First-principles data

| formula | space group | case | method | remark | result | experimental value |
|---|---|---|---|---|---|---|
| CaGePt2Si | P4/nmm | - | r2SCAN+SOC | - | DOS within ~0.2 eV of EF 0.427 states/eV per atom | - |
| hcp Ag | - | (10-11) facet, slab thickness = 6.6 Å | BEEF-vdW | - | work function Φ 4.57 eV | Ag (Fm-3m): work function 4.3 eV (bulk) |
| BaIrPdIn2 | Cmme | Cd substituting for In (5-fold site), 1 in 12 | DFT-r2SCAN | - | substitution energy E_sub 0.57 eV | - |
| hafnium zirconium oxide (Hf3ZrO8) | Amm2 | neutral O monovacancy (site 5 of 6), pure-element reservoirs, 24-atom supercell | DFT-r2SCAN | - | formation energy 6.54 eV | - |
| ZrMoGe | Pnma | (100) surface, 3.5 Å film | PET-OMat-S (machine-learned potential) | - | γ_surf 2.22 J/m² | - |
| Ag2Rb2Se2Te2Zr | C2 | neutral Te antisite on the Ag site (site 2 of 2), 36-atom supercell | DFT-PBEsol | doubtful | net spin magnetization integrated over the cell 0.499 μB; maximum atom-resolved spin moment 0.089 μB | - |
| RuCu8Al3 | P3m1 | neutral Cu vacancy (site 6 of 8), 36-atom cell, from the pure elements | DFT-HSE06 | doubtful: it includes the strain energy of another functional's geometry | formation energy 0.36 eV | - |
| barium silver gallium germanide (BaAg2GaGe) | P4/nmm | (100) facet, slab thickness = 4.5 Å | DFT-PBEsol | doubtful | DOS within ~0.2 eV of EF 0.452 states/eV per atom | - |